Calculated properties

At the GGA-PBEsol level, a (110)-oriented slab of intermetallic NiAl (approximately 8 Å thick, with Pt on the outermost Al sites) shows an average DOS within approximately ±0.2 eV of the Fermi level of 0.776 states/eV per atom.
At the HSE06 hybrid DFT level, BiSbTe3 (R3m) shows a theoretical energy gap of 0.56 eV.
According to LAK, Se substituting for Sb (next to 4 Ga) in Ga2AlAsSb2 (C2) (1 in 10) has a theoretical maximum bandgap in the neighbourhood of the Fermi energy of 0.849 eV and a theoretical E_LUMO − E_HOMO of 0.000 eV.
According to GGA-PBE, a neutral Ga-on-In antisite defect (Ga_In) (site 2 of 2) in In2AlGaO6 (indium aluminum gallium oxide) (No. 146) (40-atom cell, chemical potentials of the pure elements) (remark: doubtful: it includes the strain energy of another functional's geometry) has a formation energy E_f of -0.79 eV.
At the r2SCAN meta-GGA level, a (010)-oriented surface of Cd2HgSTe2 (No. 44) (d_slab = 8.9 Å) shows a specific surface energy of 0.24 J m-2.
According to GGA-PBEsol, a Mn dopant on a Zn site (Mn_Zn) (site 2 of 2) in MgCdZn4O6 (magnesium cadmium zinc oxide) (No. 25) (site fraction 1/8) has a total magnetic moment per cell of 4.94 μ_B and a maximum site-projected spin moment of 4.196 μ_B.
At the GGA-PBEsol level, a C dopant on a N site (C_N) in Al3NO3 (No. 166) (site fraction 1/4) shows a lattice constant a of 5.641 Å, a c lattice constant of 14.17 Å, a mean dopant-site bond length (CN = 4) of 1.964 Å and a volume change per atom of 1.362 %.
At the r2SCAN meta-GGA level, the (100) surface of Cd2ZnS2Se (I-4m2) (8.1 Å film) shows an ionization potential of 5.97 eV.